{"formula": "tetragonal MnZnGa2", "sg": "P4/mmm, no. 123", "case": "Mn-site Fe, 1 out of 8", "xc": "GGA-PBEsol", "substitution energy [eV]": 0.2}
{"formula": "cubic CsCdCl3", "case": "neutral vacant Cl site, 35 atoms per supercell, pure elements as reference", "xc": "r2SCAN meta-GGA", "defect formation energy [eV]": 3.2}
{"formula": "trigonal LaSc3Al8", "sg": "P3m1, no. 156", "case": "Sc-site Nb (next to 12 Al, 1 La and 3 Sc), 1 out of 9", "xc": "r2SCAN meta-GGA", "density of states within about 0.4 eV of the Fermi level [states/eV per atom]": 0.505}
{"formula": "tetragonal TiTaCu", "sg": "P4/nmm, no. 129", "xc": "HSE06 hybrid DFT", "density of states within about 0.2 eV of the Fermi level [states/eV per atom]": 0.738}